Calculated properties

* reaction Ni(EtCp)2(g) + 5/2 (CH3)3CNH2(g) → Ni(s) + 43/4 C2H4(g) + 5/2 HCN(g): ωB97M(2) with measured sublimation enthalpies (remark: the same calculation in ωB97M-V missed its lab check) reaction enthalpy at 298 K 11.50 eV
* reaction Mo(N(CH3)2)4(g) + 2 CH3OH(g) → Mo(s) + 4 HN(CH3)2(g) + 2 HCHO(g): CCSD(T) with measured sublimation enthalpies reaction enthalpy at 298 K -0.17 eV
* reaction Cu(P(CH3)3)(acac)(g) + 11/2 O3(g) → Cu(s) + CH3C(O)CHO(g) + P(CH3)3(g) + 2 CO2(g) + 11/2 O2(g) + 3/2 H2O(g), acac: acetylacetonate: ωB97M(2) with measured sublimation enthalpies (remark: the same calculation in ωB97M-V missed its lab check) reaction enthalpy at 298 K -20.58 eV